Computed values

When LuNO5H2 (P21) is calculated with r²SCAN+rVV10, the layer thickness between outermost atomic planes is 8.77 Å, the interlayer distance in the bulk crystal is 7.65 Å and the minimum interatomic separation between neighbouring layers is 1.91 Å. When In2SiF6 (Fmmm) is calculated with r²SCAN+rVV10, the layer thickness between outermost atomic planes is 4.17 Å, the interlayer distance in the bulk crystal is 6.64 Å and the minimum interatomic separation between neighbouring layers is 3.53 Å. When GaAuBa2 (R3m) is calculated with r²SCAN+rVV10, the layer thickness between outermost atomic planes is 4.02 Å, the layer strain upon isolation from the bulk is 1.4 %, the interlayer distance in the bulk crystal is 8.62 Å and the minimum interatomic separation between neighbouring layers is 5.14 Å. When Pb2SeI2 (R-3m) is calculated with r²SCAN+rVV10, the layer thickness between outermost atomic planes is 7.35 Å, the layer strain upon isolation from the bulk is 0.0 %, the interlayer distance in the bulk crystal is 10.66 Å and the minimum interatomic separation between neighbouring layers is 4.19 Å. We ran r²SCAN+rVV10 on Nb2AuS4 (P3m1) and found that its layer thickness between outermost atomic planes is 10.28 Å, its layer strain upon isolation from the bulk is 0.0 %, its interlayer distance in the bulk crystal is 13.31 Å and its minimum interatomic separation between neighbouring layers is 3.58 Å. When C10H12CoNO7P (P-1) is calculated with r²SCAN+rVV10, the layer thickness between outermost atomic planes is 19.77 Å, the interlayer distance in the bulk crystal is 20.14 Å and the minimum interatomic separation between neighbouring layers is 1.58 Å. When Ni2PTe2 (P63/mmc) is calculated with r²SCAN+rVV10, the layer thickness between outermost atomic planes is 5.27 Å, the layer strain upon isolation from the bulk is 0.0 %, the interlayer distance in the bulk crystal is 8.89 Å and the minimum interatomic separation between neighbouring layers is 4.15 Å. We ran r²SCAN+rVV10 on ZnAu2Ba6 (Fmmm) and found that its layer thickness between outermost atomic planes is 3.82 Å, its interlayer distance in the bulk crystal is 7.54 Å and its minimum interatomic separation between neighbouring layers is 4.70 Å. When RhSe (Cmcm) is calculated with r²SCAN+rVV10, the layer thickness between outermost atomic planes is 2.97 Å, the interlayer distance in the bulk crystal is 5.65 Å and the minimum interatomic separation between neighbouring layers is 3.30 Å. When MgAg3Cl8 (C2/m) is calculated with r²SCAN+rVV10, the layer thickness between outermost atomic planes is 2.99 Å, the interlayer distance in the bulk crystal is 5.70 Å and the minimum interatomic separation between neighbouring layers is 3.46 Å. When TaZr3Te8 (R-3m) is calculated with r²SCAN+rVV10, the layer thickness between outermost atomic planes is 3.63 Å, the interlayer distance in the bulk crystal is 7.00 Å and the minimum interatomic separation between neighbouring layers is 4.04 Å. We ran r²SCAN+rVV10 on TiZrS4 (P2/m) and found that its layer thickness between outermost atomic planes is 2.89 Å, its layer strain upon isolation from the bulk is 0.0 %, its interlayer distance in the bulk crystal is 5.79 Å and its minimum interatomic separation between neighbouring layers is 3.53 Å.